DFT results

* atom of sulfur in place of silicon at the coincidence boundary between the Si-terminated (111) face of CoSi2 and (0001)-oriented β-Si3N4, one solute atom per 0.49 nm², matched at 4:1 surface cells, rotated by 0°, Si3N4 strained by -1.2% and -1.2%: r²SCAN (remark: not checked against measurements; an idealized interface, with no sites tried inside the Si3N4) segregation energy from a substitutional site in bulk CoSi2 (negative if bound) (most stable site) -0.06 eV
* H-terminated 4H-SiC(0001), reaction NH3(g) + H* → NH2* + H2(g) (exchange with a surface group; the two bonds swap partners) at a surface Si atom, 0.98 nm² cell: r2SCAN+rVV10 (remark: not checked against measurements) adsorption energy before reaction (negative if bound) -0.10 eV, reaction energy (from the separated reactants to the separated products) -0.52 eV, reaction energy (from the separated reactants to the adsorbed products, before desorption) -0.56 eV, desorption energy of the gaseous product 0.04 eV
* Al3 Nb1 [No. 139], randomly placed interstitial O atoms, D022 structure, 3.1 per 100 lattice sites, atoms at rest, averaged over directions: LDA + Kubo-Greenwood on PBEsol geometries (remark: not checked against measurements; over 15% unsure, as the sampled cells differ; the extrapolation to zero broadening is over 20% unsure; the cells have too few levels near the Fermi level for a sure extrapolation; may be somewhat high, as the method gives the perfect crystal a resistivity too; the host has few or slow carriers, so it may be off severalfold) residual resistivity 224 μΩ cm, residual resistivity per defect concentration 72 μΩ cm per % of sites
* an O vacancy near the interface of amorphous HfO2 on amorphous InGa3Zn2O8, 1.7 Å into the amorphous InGa3Zn2O8 from interface 2, total charge +1, reaction: H in the O vacancy → the vacancy + H on a nearby anion: HSE06 + transition-state theory with a kT/h prefactor (remark: one path at one site in one model; more than one step, with one saddle converged; not checked against measurements) log10 of the zero-point-corrected forward rate per second (at 125 °C) -1.7, log10 of the zero-point-corrected forward rate per second (at 400 °C) 4.5, log10 of the zero-point-corrected reverse rate per second (at 125 °C) -4.5, log10 of the zero-point-corrected reverse rate per second (at 400 °C) 2.8
* Ta [No. 229], (110) surface plane, unreconstructed: r2SCAN+rVV10 on rescaled PBEsol geometries (remark: not checked against measurements) work function 4.96 eV; vs lab value: work function = 4.8 eV (single crystal, (110) face, linear temperature fit extrapolated to 0 K, thermionic emission)
* hydroxylated monoclinic HfO2(-111) surface (2.3 terminal OH/nm², 2.3 bridging OH/nm²), O atom (bonded to H and P; donating an H bond to O; O-P 1.55 Å) of intact adsorbed BuPO3H2, coverage 0.76 per nm²: r2SCAN+rVV10 (remark: at best metastable, as a reacted form is lower) bond length O-H 1.06 Å, hydrogen-bond length from H to its acceptor (donated to O) 1.42 Å, height above the adsorbate-free surface's top heavy atom 1.8 Å
* gas-phase reaction As(NEt2)3 → AsH(NEt2)2 + EtN=CHMe: ωB97M-V//PBE0-D3(BJ) (remark: not checked against measurements) activation enthalpy at 298 K (one step) 306.7 kJ/mol, Gibbs energy of activation at 298 K and 1 bar (one step) 309 kJ/mol, Gibbs energy of activation at 500 K and 1 bar (one step) 310 kJ/mol, Gibbs energy of activation at 700 K and 1 bar (one step) 309 kJ/mol
* amorphous oxide with a metal composition of In:Ga:Zn = 5:1:3, O atom (neighbours Zn at 1.89 Å (which has 3 O), In at 2.18 Å (5 O), In at 2.27 Å (5 O), In at 2.27 Å (5 O); 2.61 Å from the defect) at an O vacancy (charge +2; the missing O was bonded to 2 In and 2 Zn; nearest metals Zn at 2.3 Å, In at 2.6 Å, Zn at 2.8 Å, In at 2.8 Å and Ga at 3.1 Å), 1 eV broadening, energy scale calibrated to ZnO's measured peak: r2SCAN with half a core hole (remark: such values missed their lab check; a learned potential made the glass; includes a lasting rearrangement of the glass) onset of the O K-edge absorption (where the cross-section reaches 0.25 Mb) 531.77 eV, centroid of the O K-edge absorption (over 528 to 548 eV) 538.22 eV, peak energy of the O K-edge absorption (1st of 3 peaks) 534.3 eV, peak energy of the O K-edge absorption (2nd of 3 peaks) 535.9 eV, peak energy of the O K-edge absorption (3rd of 3 peaks) 539.6 eV
* gaseous SeOF4, name: tetrafluorooxoselenium: ωB97M-V//ωB97X-D3(BJ) adiabatic electron affinity 3.79 eV
* OH-terminated amorphous Al2O3 (7.2 OH nm⁻²), inhibitor layer of pinacolborane (bound by HBpin + H* → BC6H12O2* + H2), 1.11 nm² cell, 0.9 molecules per nm²: r2SCAN+rVV10 (remark: one patch of a glass that a learned potential made; the slab has a lower form) fraction of the surface covered by the molecules' van der Waals spheres 0.31, diameter of the widest opening 7.9 Å, mean height of the molecules' top atoms above the surface 4.7 Å
* (111) face of germanium capped with hydrogen atoms, reaction SnCl4(g) + H* → SnCl3* + HCl(g) (exchange with a surface group; the two bonds swap partners) at a surface Ge atom, 1.25 nm² cell: r2SCAN+rVV10 (remark: not checked against measurements) adsorption energy before reaction (negative if bound) -0.34 eV, reaction energy (from the separated reactants to the separated products) -0.44 eV, reaction energy (from the separated reactants to the adsorbed products, before desorption) -0.71 eV, desorption energy of the gaseous product 0.27 eV
* bare Ru(0001), reaction SiH2(NEt2)2 → SiH(NEt2)2* + H* (SiH2(NEt2)2 = bis(diethylamino)silane) at a full inhibitor layer of (dimethylamino)trimethylsilane (bound by SiMe3(NMe2) → SiC5H14N* + ½ H2; 1.9 per nm²), 1.57 nm² cell: r2SCAN+rVV10 (remark: the inhibitors move aside, over an unknown barrier) Bader charge of the reacting Ru atom at the transition state -0.18 e, Bader charge of the reacting Si atom at the transition state 2.06 e, Bader charge of the reacting H atom at the transition state -0.21 e
* wurtzite CoO(0001) with 5.7 bridging OH per nm² (a model of cobalt's native oxide), reaction Ru(dmbd)(CO)3 → Ru(dmbd)(CO)2* + CO (Ru(dmbd)(CO)3 = tricarbonyl(2,3-dimethylbutadiene)ruthenium), 1.40 nm² cell: optB88-vdW//r2SCAN+rVV10 (remark: not checked against measurements; this method nearly closes the oxide's gap) reaction energy (from the separated reactants to the adsorbed products) -0.47 eV, reaction energy (from the separated reactants to the separated products) -0.07 eV, desorption energy of the gaseous product 0.40 eV
* hydrolytic cleavage of the silicon–oxygen bond of the SiO2 model compound Si(OH)3-OSi(OH)F2 by H2O in an aqueous medium, 3 further explicit waters, in pure water, associative path: r2SCAN-D4/SMD//B3LYP-D4 (remark: this method missed its lab check; the change with temperature is unreliable) log10 of the Eyring rate per bond in s⁻¹ (80 °C, in pure water) 3.0, log10 of the Eyring rate per bond in s⁻¹ (160 °C, in pure water) 2.9
* rock-salt MgO, defect pair of a Na dopant on a Mg site and a Mg vacancy defect, in its lowest form at each charge: DD-r2SCAN (remark: the supercell may bias an open shell's anisotropy; not checked against measurements) lowest principal value of the elastic dipole (positive if it expands the crystal) (charge +1, Fermi level at the valence band top) 8.7 eV, middle principal value of the elastic dipole (positive if it expands the crystal) (charge +1, Fermi level at the valence band top) 10.3 eV, highest principal value of the elastic dipole (positive if it expands the crystal) (charge +1, Fermi level at the valence band top) 10.9 eV
* the gas-phase reaction PEt3 + NH3 → PEt2(NH2) + C2H6: ωB97M(2)//PBE0-D3(BJ) (remark: not checked against measurements; the barrier from the reactants' complex may be much higher) activation enthalpy at 298 K (one step, from separated reactants) 291.6 kJ/mol
* amorphous oxide with a metal composition of In:Ga:Zn = 4:1:1, In atom (bonded to 6 O at 2.12 to 2.33 Å), defect-free, quenched sample 2: r2SCAN with semicore states (remark: such values missed their lab check, which had only other elements; a learned potential made the glass) quadrupole coupling C_Q of ¹¹⁵In 159 MHz
* Co [P63/mmc], cleavage through a sheet of P on Co sites in the (0001) plane, 4.78 P per nm² or 1 per 4 primitive cells of the plane, neutral cell, cut between atomic planes 1.98 Å apart: GGA-PBEsol largest atomic magnetic moment (at a rigid opening of 0.25 Å) 1.69 μB, largest atomic magnetic moment (at a rigid opening of 0.45 Å) 1.72 μB, largest atomic magnetic moment (at a rigid opening of 0.5 Å) 1.73 μB, largest atomic magnetic moment (at a rigid opening of 0.65 Å) 1.74 μB, largest atomic magnetic moment (at a rigid opening of 0.9 Å) 1.75 μB, largest atomic magnetic moment (at a rigid opening of 1.4 Å) 1.76 μB
* C–Os pair (neutral atoms, isolated), lowest electronic state found, spin-unrestricted: scalar-relativistic LDA (remark: unlike r2SCAN's) net number of unpaired spins (1.1 Å apart) 0.00
* gaseous Ge(OH)4, name: tetrahydroxygermane: binary-encounter-Bethe (BEB) theory on Hartree-Fock orbitals with an ωB97M-V threshold (remark: not checked against measurements) total electron-impact ionization cross section at 12 eV 0.00756 Å², total electron-impact ionization cross section at 15 eV 0.420 Å², total electron-impact ionization cross section at 20 eV 2.03 Å², total electron-impact ionization cross section at 30 eV 5.08 Å², total electron-impact ionization cross section at 50 eV 8.09 Å², total electron-impact ionization cross section at 70 eV 9.17 Å²
* solid Ni(C10H20N3S2)2 (C10H20N3S2 has SMILES CCN(CC)C(=S)N=C([S-])N(CC)CC), molecular crystal, space group P-1, 2 formula units per primitive cell: PBE0-D4//rev-vdW-DF2 (remark: the same calculation in rev-vdW-DF2 missed its lab check on differences between like compounds) static sublimation energy (no vibrations) 195.3 kJ/mol, sublimation enthalpy at 298 K 192.1 kJ/mol, D4 dispersion part of the static sublimation energy 198.9 kJ/mol
* clean copper (111) surface, reaction HfCp(NMe2)3 → C11H22HfN3* + H* (by C-H scission; HfCp(NMe2)3 = (cyclopentadienyl)tris(dimethylamido)hafnium) at a full inhibitor layer of pivalic acid (bound by tBuCOOH → C5H9O2* + ½ H2; 3.4 per nm²), less one molecule per cell,, 1.48 nm² cell: optB88-vdW//r2SCAN+rVV10 (remark: not checked against measurements; an unconfirmed saddle; the inhibitors move aside, over an unknown barrier) transition-state energy (relative to the separated reactants) 0.37 eV, activation barrier (from the adsorbed state) 1.76 eV, shift of the transition-state energy by the inhibitor (inhibited less uninhibited surface, each at its best site) 0.90 eV
* H2NCH2CH2NH2-assisted aqueous reaction Si(OH)3-NHSiH3 + H2O (Si–N cleavage, silicon nitride cluster model), 3 further explicit waters, etchant at 1 mol/L, associative path: PBE0-D3(BJ)/SMD//B3LYP-D4 (remark: this method missed its lab check; ωB97M-V's Si-N barriers are far below those from measured etch rates) Gibbs energy barrier at 25 °C (largest rise from the reactants or any minimum reached first) 63.1 kJ/mol, log10 of the Eyring rate per bond in s⁻¹ (25 °C, 1 mol/L of etchant) 1.7
* loss of H⁻ from FeH2 on gas-phase electron attachment to leave neutral FeH: CCSD(T)//ωB97X-D3(BJ) (remark: not checked against measurements; spin-contaminated) thermochemical threshold energy at 0 K 2.28 eV
* C2* → 2 C* on the Al-terminated Al3Ti(110) surface: RPBE//rev-vdW-DF2 (remark: not checked against measurements) reaction energy (each species adsorbed separately) 0.84 eV
* cuprite (Cu2O), Mg dopant on a Cu site, with the pure elements as reservoirs: HSE (remark: not checked against measurements) formation energy with Fermi level in mid gap -1.41 eV, most stable charge with Fermi level in mid gap 1 e, formation energy with Fermi level at valence band top (charge +1) -2.42 eV, formation energy with Fermi level at valence band top (charge 0) -0.83 eV
* the gas-phase dissociation MoCp(OH) → Mo(OH) + Cp: CCSD(T)//ωB97X-D3(BJ) (remark: not checked against measurements; some of this molecule's thresholds have a large triples correction) bond dissociation energy at 0 K 4.26 eV
* gaseous GaMe(NH2)⁺, singlet, cation of: amido(methyl)gallium: ωB97X-D3(BJ) zero-point energy 1.669 eV, lowest harmonic wavenumber 54 cm-1, highest harmonic wavenumber 3685 cm-1
* gas-phase reaction MoCl4 + SiH4 → MoHCl3 + SiH3Cl: ωB97M(2)//PBE0-D3(BJ) (remark: not checked against measurements; oxidative addition wasn't searched) activation enthalpy at 298 K (one step, from separated reactants) 96.4 kJ/mol
* B–O pair (neutral atoms, isolated), lowest electronic state found, relative to the separate atoms: scalar-relativistic PBE0 (remark: not checked against measurements) interaction energy (0.05 Å apart) 8368.1 eV, interaction energy (0.07 Å apart) 5372.0 eV, interaction energy (0.1 Å apart) 3242.3 eV, interaction energy (0.125 Å apart) 2298.1 eV, interaction energy (0.15 Å apart) 1694.8 eV, interaction energy (0.2 Å apart) 994.5 eV
* amorphous MgSiO3 network, reaction Si-O + HF → Si-F + H-O of one molecule with one Si-O bond, at one 1.59 Å bond picked for a low transition state, with the attacked Si bonded to 4 O, and the leaving O to 1 Si and 2 Mg at angles of 90° and 135° to the bond: PBE0-D3(BJ) on r2SCAN+rVV10 geometries (remark: a learned potential made the glass; the attacked bond doesn't fully break) theoretical gap of the cell at Γ (in the product) 6.32 eV
* LaMg2Pd [Cmcm], r2SCAN structure, axes a < c < b: LAK + Boltzmann transport with a constant mean free path (remark: the same calculation in r2SCAN missed its lab check; the mean Hall coefficient's sign depends on the scattering that is assumed; so anisotropic that a polycrystal's value can lie far from the mean) ordinary weak-field Hall coefficient at 295 K (negative if electron-like) (field along a) 6.57 ×10⁻¹⁰ m³/C, ordinary weak-field Hall coefficient at 295 K (negative if electron-like) (field along b) -1.37 ×10⁻¹⁰ m³/C, ordinary weak-field Hall coefficient at 295 K (negative if electron-like) (field along c) -3.13 ×10⁻¹⁰ m³/C, ordinary weak-field Hall coefficient at 295 K (negative if electron-like) (averaged over directions) 0.690 ×10⁻¹⁰ m³/C